formula	case	method	remark	initial-state Zn 1s core-level binding energy shift relative to the Zn average in the defect-free film [eV]	initial-state Zn 1s core-level binding energy shift relative to the same atom in the defect-free structure [eV]
a-InGaZnO₄ obtained at a quenching rate of 270 K ps⁻¹	Zn atom (bonded to 5 O; 3.89 Å from the defect) at an O vacancy holding two H (charge 0; as two H on metals; the missing O was bonded to 3 Zn; nearest metals Zn at 1.6 Å, Zn at 2.1 Å, Zn at 2.3 Å, Zn at 3.1 Å and In at 3.7 Å)	r²SCAN	not checked against measurements; a learned potential made the glass; with the core hole its sign may differ	-0.16	-0.10